Computed values

Q: What does DFT (r2SCAN) give for the (010) surface of TiW3 in Immm?
A: The work function is 4.8 eV.

Task: estimate the r²SCAN+rVV10 result for the (001) face of Ca3La8N9H2 in C2/m (terminated at a different atomic plane).
Answer: work function 2.3 eV

Q: What does DFT (r2SCAN) give for the (110) face of LaIn3 in Pm-3m?
A: The work function is 3.7 eV.

Task: estimate the DFT-PBE result for the (102) face of KCu4S3 in P4/mmm.
Answer: work function 4.6 eV

Task: estimate the r²SCAN+rVV10 result for the (210) surface of CsCl-type LaIn in Pm-3m.
Answer: work function 3.2 eV

Task: estimate the r²SCAN+rVV10 result for the (11-21) face of BaSi2 in P6/mmm.
Answer: work function 3.3 eV

Q: What does DFT (r2SCAN) give for the (001) face of BaIr2Al2 in P4/nmm?
A: The work function is 2.0 eV.

Task: estimate the DFT (r2SCAN) result for the (112) surface of BaPt2B2C in I4/mmm.
Answer: work function 3.2 eV

Q: What does DFT (r2SCAN) give for the (010) face of Ba5Pd2H3 in C2/m?
A: The work function is 2.2 eV.

Task: estimate the DFT-PBE result for the (10-11) surface of NpB2 in P6/mmm.
Answer: work function 2.9 eV

Task: estimate the DFT (r2SCAN) result for the (110) face of LiScRuGe in F-43m.
Answer: work function 2.9 eV

Q: What does DFT (r2SCAN) give for the (001) face of BaPd2P2 in P4/mmm?
A: The work function is 1.4 eV.

Q: What does DFT-PBE give for the (10-12) face of yuanjiangite (AuSn)?
A: The work function is 4.5 eV.

Q: What does DFT-PBE give for the (211) face of CsCl-type ZrRu?
A: The work function is 3.4 eV.

Task: estimate the r²SCAN+rVV10 result for the (01-11) face of BaGa2H2 in P-3m1.
Answer: work function 3.5 eV

Task: estimate the DFT (r2SCAN) result for the (0001) face of Ac2ThN2 in P-3m1.
Answer: work function 3.3 eV